Computed values

* KHBr2 in #140, selenium-for-bromine substitution, 1-in-16 replacement: r2SCAN total magnetization of the cell 1 μB
* ilmenite-type ZnSiO3, indium-for-silicon substitution, 1-in-8 replacement: vdW-DF-cx total magnetization of the cell 1 μB, largest atomic spin magnetic moment 0.097 μB
* TlIn4I5 in #71, neutral vacant iodine site (site 1 of 3), 30-atom supercell: vdW-DF-C09 total magnetization of the cell 0.956 μB, largest atomic spin magnetic moment 0.120 μB
* AgBiSBr2 in #63, neutral bismuth on the silver site, 30-atom supercell: r2SCAN (remark: doubtful) total magnetization of the cell 0.500 μB, largest atomic spin magnetic moment 0.172 μB
* monoclinic fergusonite LuNbO4, manganese-for-niobium substitution, 1-in-4 replacement: r2SCAN+rVV10 total magnetization of the cell 2 μB, largest atomic spin magnetic moment 1.619 μB
* AuAlS2 in #84, neutral vacant aluminum site, 32-atom supercell: r2SCAN total magnetization of the cell 3 μB, largest atomic spin magnetic moment 0.402 μB
* hexagonal Ga2S3, antimony-for-sulfur substitution (site 1 of 3), 1-in-18 replacement: PBEsol (remark: doubtful) total magnetization of the cell 0.117 μB, largest atomic spin magnetic moment 0.027 μB
* Zn2Si2P3As in C2, Sn substituting for As, 1 in 4: r2SCAN (remark: doubtful) total magnetization of the cell 0.108 μB, largest atomic spin magnetic moment 0.032 μB
* α-PbO2, gadolinium-for-lead substitution, 1-in-8 replacement: PBEsol+U total magnetization of the cell 6.003 μB, largest atomic spin magnetic moment 6.843 μB
* Sc3In2Al3N8 in #156, neutral vacant indium site (site 2 of 2), 48-atom supercell: r2SCAN+rVV10 total magnetization of the cell 3 μB, largest atomic spin magnetic moment 0.735 μB
* CuB2C8N8, phosphorus-for-nitrogen substitution (site 1 of 3) in a sheet, 1-in-8 replacement: r2SCAN total magnetization of the cell 1 μB, largest atomic spin magnetic moment 0.753 μB
* NaBiF6 in #148, magnesium-for-sodium substitution, 1-in-4 replacement: PBEsol+D3(BJ) (remark: doubtful) total magnetization of the cell 0.399 μB, largest atomic spin magnetic moment 0.030 μB
* Ga3AlB4N8 in Pm, C substituting for N (site 2 of 8), 6.25% C: rev-vdW-DF2 (remark: doubtful: the moment doesn't fit the electron count, so bands are partly filled on this k-mesh) total magnetization of the cell 0.502 μB, largest atomic spin magnetic moment 0.168 μB
* Ruddlesden-Popper Ba2SnO4, molybdenum-for-tin substitution, 1-in-5 replacement: PBEsol total magnetization of the cell 2 μB, largest atomic spin magnetic moment 1.106 μB
* rutile NiF2 in #136, oxygen-for-fluorine substitution, 1-in-16 replacement: BEEF-vdW total magnetization of the cell 1 μB, largest atomic spin magnetic moment 1.640 μB
* CePtIn in #189, neutral indium on the platinum site (next to 6 Ce and 3 In), 27-atom supercell: LDA total magnetization of the cell 1.6 μB, largest atomic spin magnetic moment 0.233 μB
* Al2Te2ClI in #8, mercury-for-aluminum substitution (next to 1 Cl), 1-in-12 replacement: v2-sregTM total magnetization of the cell 1.009 μB, largest atomic spin magnetic moment 0.358 μB
* alpha-Mg2C3, iron-for-magnesium substitution, 1-in-16 replacement: r2SCAN+rVV10 total magnetization of the cell 4 μB, largest atomic spin magnetic moment 3.253 μB
* YAgTe2O8 in #82, vanadium-for-tellurium substitution (site 1 of 2), 1-in-8 replacement: r2SCAN total magnetization of the cell 1 μB, largest atomic spin magnetic moment 0.175 μB
* TiSn3S8 in C2/m, Cr substituting for Sn (site 1 of 2), 1 in 6: TM (remark: doubtful: the moment doesn't fit the electron count, so bands are partly filled on this k-mesh) total magnetization of the cell 2.447 μB, largest atomic spin magnetic moment 2.713 μB
* ZnTiN2 in #122, neutral fluorine interstitial defect, 40-atom supercell: DD-RSH-CAM (remark: doubtful) total magnetization of the cell 1 μB
* scheelite-type BaMoO4, lead-for-molybdenum substitution, 1-in-4 replacement: r2SCAN+rVV10 total magnetization of the cell 2 μB, largest atomic spin magnetic moment 0.882 μB
* Sc2Se3 in #148, hafnium-for-scandium substitution (site 3 of 3), 1-in-16 replacement: LDA (remark: doubtful) total magnetization of the cell 0.005 μB, largest atomic spin magnetic moment 0.000 μB
* delafossite LaCuO2 in #166, beryllium-for-copper substitution, 12.5% Be-doped: r2SCAN (remark: doubtful: the moment doesn't fit the electron count, so bands are partly filled on this k-mesh) total magnetization of the cell 0.778 μB, largest atomic spin magnetic moment 0.016 μB